| compound | space group | case | method | V/N [Å³/atom] |
|---|---|---|---|---|
| BaNiCl6 | R-3m | - | LDA | 21.8 |
| PdRu<sub>6</sub>Sn<sub>4</sub> | P3m1, no. 156 | at 3 GPa | MACE-MPA-0 (machine-learned potential) | 16.8 |